Simulation summary

According to optB86b-vdW on r²SCAN geometries, Cu diffusion via vacancies in NbSi2 (niobium disilicide) (P6222, no. 180) (at a Nb lattice site with a paired Nb vacancy, rich limits bounded by the pure elements or by spontaneously forming vacancies, no competing compounds included) (remark: the same calculation in r2SCAN missed its lab check; an upper bound; diffusion in real samples may be far faster) has an activation energy of diffusion with equilibrium vacancies (Nb-rich) of 7.82 eV and an activation energy of diffusion with equilibrium vacancies (Si-rich) of 6.22 eV.
At the HSE06 level, a Ge dangling bond (backed by two Si and one Ge) with added OH near the interface of SiO2 on relaxed Si0.5Ge0.5(001) (0.9 Å from interface 1 on the Si0.5Ge0.5 side) (remark: one site in one model; the passivant also bonds to other atoms; its rebonding leaves an atom further out short of a bond) shows a net spin moment (charge state +1) of 1 μB and a largest Hirshfeld spin of one atom, on Ge (charge state +1) of 0.53 μB.
According to HSE06 ΔSCF on r²SCAN+rVV10 geometries, a surface Hf atom (bonded to 6 O, and to Cl of the adsorbate; 1.4 Å below the adsorbate-free surface's top heavy atom) beside intact adsorbed Cl2 on bare monoclinic HfO2(-111) (coverage 0.76 per nm²) (remark: its lab check passed, but had no case like this; its calibration, in a metal, may not carry over; at best metastable, as a reacted form is lower; less sure for a transition metal in a compound) has a core-level Hf 4f7/2 binding energy (from the vacuum level of the adsorbate-free surface, calibrated to one measured line) of 21.61 eV.
According to r²SCAN+rVV10, a reconstructed, initially clean β-Si3N4(0001) surface with 2.7 adsorbed H atoms per nm² (simulation cell with a 1.50 nm² cross-section parallel to the surface) (remark: from a provisional projection) has a mean ICOHP of the intact back bonds to Si before the modification (surface N bonded to 1 H of the added atoms) of -10.50 eV and a mean ICOHP of the intact back bonds to Si after the modification (surface N bonded to 1 H of the added atoms) of -8.22 eV.
At the binary-encounter-Bethe (BEB) theory on Hartree-Fock orbitals with an ωB97M-V threshold level, gaseous ZrCl3(hmds) (name: (bis(trimethylsilyl)amido)trichlorozirconium) (remark: not checked against measurements) shows a total electron-impact ionization cross section at 70 eV of 36.5 Å², a total electron-impact ionization cross section at 100 eV of 35.4 Å², a total electron-impact ionization cross section at 200 eV of 27.8 Å², a total electron-impact ionization cross section at 500 eV of 16.2 Å² and a total electron-impact ionization cross section at 1000 eV of 9.75 Å².
According to r2SCAN, an O atom (bonded to 2 Ga; 1.76 Å from the defect) at interstitial H (charge +1; as a hydroxyl; nearest metals Ga at 2.5 Å, Ga at 2.6 Å, In at 2.7 Å, Ga at 3.2 Å and Ga at 3.4 Å) in amorphous In-Ga oxide (In:Ga = 1:5) (remark: not checked against measurements; a learned potential made the glass; includes a lasting rearrangement of the glass; without the cell's charged background, about 0.2 eV higher per unit of positive charge; with the core hole its sign may differ) has an initial-state O 1s binding-energy shift (relative to its element's mean in the defect-free film) of -0.74 eV and an initial-state O 1s binding-energy shift (relative to the same atom without the defect) of 0.29 eV.
At the PBEsol level, polar orthorhombic (Pca21) Hf0.5Zr0.5O2 with Ge on 3.12% of the cation sites and Ce on 3.12% of the cation sites (stress-free, one quasi-random Hf15Zr15GeCeO64 cell) (remark: not checked against measurements) shows a mean optical permittivity of 5.40.
According to HSE06, Mg substituting for Ga paired with Ca substituting for Ga in wurtzite gallium nitride (charge 0, spin 1, about C1 symmetry, nucleus: Mg with 4 N at 2.00 to 2.09 Å, part of the defect, 2.09 Å from the atom with the most spin) (remark: the isotropic part lacks core polarization) has a principal ²⁵Mg hyperfine value (smallest in size) of 1.44 MHz, a principal ²⁵Mg hyperfine value (middle in size) of 2.13 MHz and a principal ²⁵Mg hyperfine value (largest in size) of 2.20 MHz.
At the r2SCAN level, an extra Ge atom in porous organosilicate glass (SiCOH) with two methyl groups to three Si (charge +1, Fermi level at mid-gap, mean over cells' lowest sites) (remark: not checked against measurements; the glass is a bond-switching model) shows a solution energy (against bulk Ge) of 3.31 eV and a solution energy (against a free Ge atom) of -0.57 eV.
At the HSE06-D3(BJ)//r²SCAN+rVV10 level, the etch step *AlF + *N + HF(g) + H2O(g) → *AlF-F + *N-H + H2O(g), where F is shared with Al (HF splitting its H-F bond over AlF and N, with H2O as the proton's relay) on AlN(10-10) surface passivated with one fluorine atom on every top-layer aluminum and one hydrogen atom on every top-layer nitrogen (computational cell spanning 0.93 nm² in the surface plane) (remark: not checked against measurements; a better way to the gas may need less) shows an overall barrier (largest rise from any state to a later one, desorption included) of 2.75 eV.
According to r²SCAN+rVV10//rev-vdW-DF2, Al(CH3CH(CH2)CH3)2Cp adsorbed on Al-terminated NiAl(100) (remark: the same calculation in rev-vdW-DF2 missed its lab check; a bond is so stretched that an adsorbate may be little more than its pieces; an adsorbate's ring lies on the surface, and has nearly left its metal) has a formation energy (against Al(CH3CH(CH2)CH3)2Cp(g)) of -3.04 eV and a formation energy (against Al(s), CH4(g) and H2(g)) of 9.23 eV.
At the ωB97X-D3(BJ) level, the entrance-channel complex of the protolysis HfI4(g) + HN(CH3)2(g) → Hf(N(CH3)2)I3(g) + HI(g) (singlet state) shows an entropy at 298 K and 1 bar relative to the separated reactants of -161.8 J/(mol K) and a total Hirshfeld charge on the first reactant's atoms of -0.19 e.
At the RPBE//r²SCAN+rVV10 level, the reaction Y* + 3 F* + 3 H2(g) → Y vacancy + YH3(g) + 3 HF(g) at a top Y atom (originally bonded to 3 O and 3 F) on fluorinated bixbyite Y2O3(111), with 3.1 F per nm² (1.94 nm² cell) (remark: r2SCAN+rVV10 missed its lab check on which materials etch) shows an overall reaction energy per atom removed of 13.21 eV.
At the LAK on r²SCAN geometries level, an O atom (bonded to 3 Ga at 1.88 to 1.89 Å) in amorphous GaZnO_x (Ga/Zn = 5/1) (quenched structure 5, no defects) (remark: such values missed their lab check; a learned potential made the glass) shows a quadrupole coupling C_Q of ¹⁷O of 5.70 MHz.
At the RPBE//rev-vdW-DF2 level, WOCl4(a) → WOCl3(a) + Cl(a) on Si-terminated t-WSi2(112) predosed to a coverage of 7.2 H atoms/nm² (1.24 nm² of surface per periodic cell) (remark: the layer rearranges into a higher form than its reference, and a lower one may exist; DFT didn't follow the whole path; the reactant is unbound in this method, so this means little) shows an activation barrier from the adsorbed reactant of 0.47 eV.
At the r2SCAN level, an isolated 1.89 nm thick (001) slab of Pt2Si (diplatinum silicide) (I4/mmm, no. 139) (13-atomic-layer slab with two Si-terminated surfaces) shows a density of states at the Fermi level of 0.373 states/(eV atom).
According to one-shot HSE06 on r²SCAN+rVV10 orbitals and geometries, a substrate-free (0001) slab of 4 cation planes cut from hexagonal La2O3 (space group P-3m1) (indexed with a = 3.9 Å, b = 3.9 Å, c = 6.1 Å, (2×2) slab, each surface with 1 adsorbed NH3 per 53 Å²) (remark: this method missed its lab check; sensitive to the arrangement of H; the k-mesh can miss a band edge) has an ionisation energy (from the bulk band edge, mean of both faces) of 5.29 eV.
According to r²SCAN ΔSCF on r²SCAN+rVV10 geometries, a C atom (bonded to H and 2 C, and to 3 W of the surface) of intact adsorbed Mo(C6H6)2 on clean W(110) (at a coverage of 0.88/nm²) (remark: not checked against measurements; partly dissociated, with a bond stretched by over 18%) has a core-level C 1s binding-energy shift (relative to C bonded to H, 2 C and Mo in gaseous Mo(C6H6)2, after adding the adsorbate-free surface's work function) of -0.15 eV, an initial-state part of the C 1s shift (relative to C bonded to H, 2 C and Mo in gaseous Mo(C6H6)2, after adding the adsorbate-free surface's work function) of 2.35 eV and a final-state (screening) part of the C 1s shift (relative to C bonded to H, 2 C and Mo in gaseous Mo(C6H6)2, after adding the adsorbate-free surface's work function) of -2.50 eV.
At the transition-state theory on r²SCAN+rVV10 level, a single Y adatom on θ-TaN(0001), with a full layer of NH in the places of the next N (remark: this method missed its lab check on barriers; it has partly or wholly broken a bond of the surface; the program warned about an electronic state; the slab's magnetism may be an artefact; an idealized termination; the prefactor is assumed, and may be tenfold off) shows a rate per path of hopping in the easiest direction (25 °C) of 2e-15 s⁻¹, a rate per path of hopping in the easiest direction (100 °C) of 8.5e-10 s⁻¹, a rate per path of hopping in the easiest direction (250 °C) of 0.0024 s⁻¹ and a rate per path of hopping in the easiest direction (400 °C) of 9.4 s⁻¹.
According to ωB97M-V/SMD//B3LYP-D4, the aqueous-phase HF attack that cleaves the Sn–O bond of the Sn-silicate model cluster SnF3-OSi(OH)3 (3 additional explicit H₂O, etchant at 1 mol L⁻¹, path starting with binding of the new group at the metal center) (remark: this method missed its lab check; the metal has fewer neighbors than in many solids, so may react far more easily than its film; the metal may hold too few waters; ωB97M-V's barriers on metals are below measured ones; forms with a further bridge, which can be much lower, were left out) has a Gibbs energy barrier at 25 °C (largest rise from the reactants or any minimum reached first) of 50.8 kJ/mol and a log10 of the Eyring rate per bond in s⁻¹ (25 °C, 1 mol/L of etchant) of 3.9.
At the RPBE on r²SCAN geometries level, the recoil ejection of AlF from the surface of rearranged form of amorphous Al2O3 with F (kick along the outward normal to the group AlF as a whole, which has 3 Al-O bonds to the surface and whose Al lies 1.40 Å below the highest atom, 1.11 nm² cell at 0 K) (remark: not checked against measurements; a learned potential made the glass) shows a frozen-atom removal energy (to take neutral AlF far away with every atom frozen) of 9.38 eV.
At the r2SCAN level, a near-interface O vacancy in a-SiO2/β-Ga2O3(-201) (6.1 Å into the β-Ga2O3 from interface 1, total charge 0, reaction: the O vacancy + H2 → 2 H on its cations) (remark: one path at one site in one model; the H2 is bound to the site; the start is hardly a minimum; only H's modes are counted, with one too many at the saddle; not checked against measurements) shows a zero-point correction to the forward barrier (with hydrogen) of -0.030 eV, a zero-point correction to the forward barrier (with deuterium) of -0.021 eV, a zero-point correction to the reverse barrier (with hydrogen) of -0.026 eV, a zero-point correction to the reverse barrier (with deuterium) of -0.019 eV, a zero-point correction to the reaction energy (with hydrogen) of -0.004 eV and a zero-point correction to the reaction energy (with deuterium) of -0.003 eV.
At the r²SCAN on r²SCAN+rVV10 geometries level, an O atom (in N2O; bonded to N, and to Si of the surface) of reacted N2O (turned into CH3N2O (with CH3 from the slab, on Si)) on Si(111) with a full monolayer of CH3 in on-top sites (at a coverage of 0.87/nm²) (remark: other products may be lower) shows a Bader charge of O (ground state) of -1.00 e, a Bader charge of O (with the core hole, counting its charge) of -0.62 e and an adsorbate's gain of Bader electrons with the core hole (which overstates the charge transfer) of 0.38.
According to r2SCAN, B substituting for Mg in rock-salt magnesium oxide (charge +1, C3v symmetry, local vibrational mode: the 3rd highest of 3) (remark: its lab check passed, but had no case like this) has an isotope shift of the harmonic wavenumber (¹⁰B in place of ¹¹B at the defect's B) of 20.5 cm-1.
At the harmonic transition-state theory on RPBE//rev-vdW-DF2 level, the reaction Al(C2H5)3Cl* + Cu* → Al(C2H5)2Cl* + Cu(C2H5)* on Al/Cu-terminated θ-CuAl2(101) (remark: only an estimate, as no saddle converged) shows a log10 of the forward rate constant in s⁻¹ (200 °C, per site at unit coverages) of 6.6, a log10 of the forward rate constant in s⁻¹ (300 °C, per site at unit coverages) of 7.5, a log10 of the forward rate constant in s⁻¹ (400 °C, per site at unit coverages) of 8.1 and a log10 of the backward rate constant in s⁻¹ (300 °C, per site at unit coverages) of 4.2.
According to DD-r²SCAN, W substituting for Hf paired with Al substituting for Hf in ordered Hf0.5Zr0.5O2 (Pc, no. 7) (ordered alloy, lowest-energy configuration for each charge state) (remark: the supercell may bias an open shell's anisotropy; not checked against measurements) has a slope of the formation energy with tensile biaxial strain in the (001) plane (charge 0) of 112 meV/% and a slope of the formation energy with tensile strain under uniaxial stress along [100] (charge 0) of -1 meV/%.
According to r2SCAN, Re substituting for Cd in cubic cadmium telluride (N↑ − N↓ equivalent to 1 μB at q = +2 and 0 μB at q = +1) (remark: this method missed its lab check) has a transition level above valence band (+2/+1) of 0.18 eV and a transition level below conduction band (+2/+1) of 1.00 eV.
At the r²SCAN+rVV10 on rescaled rev-vdW-DF2 geometries level, a subsurface F interstitial at the Mo(321) stepped surface (least strongly bound atom of the F adlayer (10.8 nm⁻², 6 per cell), lowest-energy site at a depth of up to 2.15 Å, other adatoms remaining on the surface) (remark: the same calculation in rev-vdW-DF2 missed its lab check on pure metals) shows an energy relative to F on the surface of 4.94 eV.
At the r²SCAN + T-matrix and Boltzmann transport level, Fe substituting for In in ZnInGaO4 (indium gallium zinc oxide) (R3m, no. 160) (ordered approximant, 1e20 defects/cc, each with charge +1 and 4 unpaired e⁻, excl. free-carrier scattering, directional avg.) (remark: this method missed its lab check on dopants that give free carriers; leaves out scattering by the defect's spin or reorientation; the change in the bonds probably reaches beyond the atoms calculated; the real, disordered material conducts heat much less well) shows a lattice thermal conductivity at 300 K (with only the defect's mass change) of 23.0 W/(m K).
According to RPBE, an ordered substitutional alloy with Sn occupying 1/16 of the Ge sites in Ge (germanium) (Fd-3m, no. 227) (cell formula Ge15Sn, SG R3m, charge 0, tensile axis [111], other σij = 0) (remark: not checked against measurements; earlier instabilities weren't tested) has an ideal tensile strength (first peak of the true stress) of 10.1 GPa, an engineering tensile strain at the peak stress of 16.2 % and a change in the ideal tensile strength from the pure host's of -7.6 %.
According to PBEsol on rescaled r²SCAN geometries, a single C atom inserted into amorphous Ta50Si20N30 (in one cell, at the highest saddle of the easiest endless path, with nearby atoms Si 1.89, Si 1.90, Ta 2.12, Ta 2.17, Ta 2.34 Å away, without zero-point energy) (remark: not checked against measurements; for H in metallic glasses such barriers are mostly above the measured ones; a learned potential made the glass) has an activation energy of permeation (per atom, from diamond) of 2.17 eV.
At the r²SCAN+rVV10 level, the reaction O-Fe(iPr-amd)* + H2S → O-Fe(SH)* + HiPr-amd (co-reactant's ligand exchange; following O-H* + Fe(iPr-amd)2 → O-Fe(iPr-amd)* + HiPr-amd; the grafted Fe is bonded to one O and one OH of the surface; iPr-amd = N,N'-diisopropylacetamidinato) on α-cristobalite SiO2(101) with 4.9 single silanols per nm² (1.63 nm² cell) (remark: this method missed its lab check on barriers) shows an activation barrier (from the adsorbed state) of 0.24 eV, a transition-state energy (relative to the separated reactants) of -0.41 eV, a reverse barrier (from the adsorbed products) of 1.20 eV and an overall barrier (largest rise from any state to a later one, desorption included) of 1.88 eV.